Si(001)-(2×1) with all other surface sites capped by H, reaction SiHCl* → Si* + HCl(g) (elimination from an adsorbed fragment; the group's Cl leaves with one of its own H atoms) bridging the two atoms of one dimer (Si and Si), cell cross-section 2.36 nm² parallel to the surface
functional: HSE06-D3(BJ)//r2SCAN+rVV10
remark: not checked against measurements
activation barrier: 2.62 eV
reverse barrier (from the adsorbed products): 0.28 eV

amorphous SiO2 with 4.1 OH per nm², reaction SiMe3(NHSiMe3) → hmds* + H* (by N-H scission, opening one of the surface's Si-O bonds; SiMe3(NHSiMe3) = hexamethyldisilazane), 1.45 nm² cell
functional: optB88-vdW//r2SCAN+rVV10
remark: r2SCAN+rVV10 missed its lab check on barriers; one patch of a glass that a learned potential made; the adsorbed and transition states count from slightly different forms of the surface; the slab has a lower form
activation barrier (from the adsorbed state): 1.21 eV